Task: estimate the PET-OMat-S (machine-learned potential) result for Sc$_{4}$SiSe$_{3}$ in #65.
Answer: shear modulus (Hill average) 45.52 GPa, Young's modulus (Hill average) 114.5 GPa, Poisson's ratio (Hill average) 0.258, longitudinal speed of sound in a polycrystal 5.584 km/s, transverse speed of sound in a polycrystal 3.191 km/s and elastic Debye temperature 384.8 K

Task: estimate the PET-OMat-S (machine-learned potential) result for SrLa3Mg4 in P4/mmm.
Answer: volume 32.4 Å³ per atom

Q: What does SevenNet-l3i5 (machine-learned potential) give for ZnIrBr$_{6}$ in #148?
A: The bulk modulus is 26 GPa.

Q: What does PET-OMat-S (machine-learned potential) give for CrPt$_{4}$AuP in #123?
A: The lowest optical phonon at the zone centre (negative if imaginary) is 51.23 cm⁻¹.

Task: estimate the LDA result for cubic UNi$_{2}$Sn.
Answer: bulk modulus 175 GPa

Q: What does MACE-MPA-0 (machine-learned potential) give for ordered In$_{0.75}$Al$_{0.25}$As$_{0.5}$Sb$_{0.5}$ in #115?
A: The shear modulus (Hill average) is 21.51 GPa, the Young's modulus (Hill average) is 56.36 GPa, the elastic constant C11 is 83.90 GPa, the elastic constant C12 is 22.63 GPa, the elastic constant C13 is 41.56 GPa and the elastic constant C33 is 65.86 GPa.

Task: estimate the rev-vdW-DF2 result for WSbBi in #139 (uniaxially strained by -0.8% along [001]).
Answer: volume 25.4 Å³ per atom

Q: What does CAM-B3LYP give for copper zinc silicon sulfide (Cu$_{2}$ZnSiS$_{4}$) in #7 (-4.5% (001) biaxial strain)?
A: The computed band gap is 5.95 eV.
In the lab, unstrained Cu2ZnSiS4 (α, orthorhombic) shows a band gap of 3.25 eV.

Task: estimate the CHGNet 0.3.0 (machine-learned potential) result for PbGe$_{3}$C$_{2}$ in #156 (remark: doubtful: it relaxed to a cell whose proportions differ from the given one's by over 8%).
Answer: volume 18.7 Å³ per atom

Q: What does HSE give for AgIn2AsS2 in I-4m2?
A: The computed smallest direct gap is 0.807 eV and the hole mass (harmonic mean over directions) is 0.225 m_e.

Q: What does LDA give for MoReIrGe in F-43m?
A: The volume is 14.5 Å³ per atom.

Task: estimate the r²SCAN result for CaPt3Si2 in P6/mmm (on the lattice of CaNi3Si2).
Answer: mean distance to the nearest neighbour 2.439 Å and mean distance from the Pt site to its 8 nearest neighbours 2.459 Å